DFT results

Y5Ta2O12 (space group C2/m)
functional: DFT (PBEsol)
G_Hill: 72.23 GPa
modulus of elasticity (Hill average): 188.9 GPa
highest Γ-point phonon frequency of the simulation cell: 759.7 cm^-1
Voigt-Reuss-Hill Poisson ratio ν_VRH: 0.308
aggregate compressional wave velocity VP: 6.270 km s⁻¹
S-wave velocity of the polycrystalline material: 3.304 km s⁻¹

Cs3LiMoWO8 (space group P3m1)
functional: HSE06 hybrid DFT
formation energy per atom: -2.13 eV per atom

RbMgBi (space group P4/nmm), (110) biaxial strain, ε = -0.75%
functional: PET-OMat-S (machine-learned potential)
remark: without LO-TO splitting
maximum zone-center phonon frequency (no LO-TO splitting): 230 cm^-1

AgZnNO4 (space group I-4)
functional: MACE-MPA-0 (machine-learned potential)
lowest q = 0 optical phonon frequency ν_opt (minus sign if imaginary): 64.30 cm^-1

Ta2VFe2Co (space group C2/m)
functional: r2SCAN meta-GGA
remark: doubtful
density: 11.85 g/cm3
⟨dNN⟩: 2.554 Å
unit-cell parameter a: 8.359 Å
length of lattice vector b: 4.883 Å
cell length c: 4.879 Å
lattice angle β of the conventional cell: 124.8 °

Rb2K2Sr3CaSb4 (space group Fmm2)
functional: r²SCAN+D3(BJ)
average electronic part of the relative permittivity: 5.415
polarization-averaged long-wavelength refractive index: 2.327

Y2LaInO (space group P4/mmm)
functional: SevenNet-l3i5 (machine-learned potential)
remark: without LO-TO splitting
maximum zone-center phonon frequency (no LO-TO splitting): 319 cm^-1

TlNbO4 (space group P2/c)
functional: AM05
remark: doubtful
hole effective mass mh* harmonically averaged over directions: 1.224 m₀

Cs4Na4PoTe3 (space group I4mm)
functional: HSE06 hybrid DFT
formation energy per atom: -1.12 eV per atom

TiNiCuAl (space group F-43m), P = 8 GPa
functional: vdW-DF-cx
lowest q = 0 optical phonon frequency ν_opt (minus sign if imaginary): 125.6 cm^-1

LiY2C3O9F (space group P-6m2)
functional: vdW-DF2
me*: 2.09 m₀

ZnGeTe2 (space group R3m)
functional: rev-vdW-DF2
formation energy per atom: -0.19 eV per atom

NbWTi2C4 (space group R3m)
functional: r2SCAN meta-GGA
DOS within ~0.2 eV of EF: 0.338 states/eV per atom

TiRh3 (space group Pm-3m), -3% uniaxial strain along [001]
functional: HSE06 hybrid DFT
DOS within ~0.2 eV of EF: 0.594 states/eV per atom
⟨vF⟩: 5.618 10⁵ m/s
strain energy: 11.60 meV/atom
uniaxial normal stress (compression negative): -8.923 GPa

δ-WN, applied [1-100]–[11-20] shear of +3.6%
functional: r2SCAN meta-GGA
lowest q = 0 optical phonon frequency ν_opt (minus sign if imaginary): 450.1 cm^-1

NaMgCuSe2 (space group P2/c)
functional: rev-vdW-DF2
remark: doubtful
hole effective mass mh* harmonically averaged over directions: 0.888 m₀

Mg2RuGa3 (space group R-3m), -2% biaxial strain in the (0001) plane
functional: HSE06 hybrid DFT
lowest q = 0 optical phonon frequency ν_opt (minus sign if imaginary): 57.45 cm^-1

LaNiGe (space group P-6m2)
functional: vdW-DF-cx
theoretical band-gap energy: 0.00 eV

Nb2FeMn (space group Fm-3m)
functional: HSE06 hybrid DFT
remark: doubtful
cell volume per atom: 16.4 A^3/atom

K2NaCaF6 (space group Fm-3m), P = 6 GPa
functional: r2SCAN meta-GGA
unit-cell parameter a: 8.408 Å
density: 2.853 g/cm3
⟨dNN⟩: 2.258 Å
mean distance between the potassium site and the 12 closest atoms: 2.973 Å

NiAs-type MgS (space group P63/mmc)
functional: DFT (PBEsol)
average electronic part of the relative permittivity: 5.571
polarization-averaged long-wavelength refractive index: 2.360
signed birefringence (nε − nω): 0.007
measured: MgS (Fm-3m): refractive index = 2.268 (at 589 nm, 298 K); MgS (rock-salt, Fm-3m): electronic permittivity = 5.11

VNi5 (space group P4/mmm)
functional: MACE-MPA-0 (machine-learned potential)
G_Hill: 78.59 GPa
modulus of elasticity (Hill average): 208.4 GPa
C11: 328.5 GPa
C12: 94.40 GPa
C13: 168.1 GPa
C33: 280.3 GPa

Pt2GaSi (space group P4/mmm)
functional: HSE06 hybrid DFT
DOS within ~0.2 eV of EF: 0.238 states/eV per atom
⟨vF⟩: 10.23 10⁵ m/s

Pb2HgZnTe4 (space group Pmm2)
functional: DFT-LDA
remark: doubtful: it relaxed to a cell whose proportions differ from the given one's by over 8%
theoretical band-gap energy: 0.00 eV

LaSeCl (space group Pnma)
functional: HISS+SOC
theoretical band-gap energy: 2.33 eV

GaAlBP3 (space group P3m1)
functional: MACE-MPA-0 (machine-learned potential)
incompressibility: 89 GPa

W2Nb5 (space group R-3m)
functional: r²SCAN+SOC
DOS within ~0.2 eV of EF: 1.041 states/eV per atom

Al5N2As3 (space group R3m)
functional: DFT (PBEsol)
cell volume per atom: 17.3 A^3/atom

ScPt2Ag (space group I4/mmm)
functional: vdW-DF-cx
cell volume per atom: 16.3 A^3/atom

Sr3CaN2F2 (space group R-3m)
functional: DFT (PBEsol)
incompressibility: 64 GPa

ScGaAl2N4 (space group P2/m)
functional: HSE06+BSE
n_BSE(589 nm): 2.667

Ga2Al3N5 (space group R3m)
functional: PET-OMAD-S (machine-learned potential)
cell volume per atom: 10.8 A^3/atom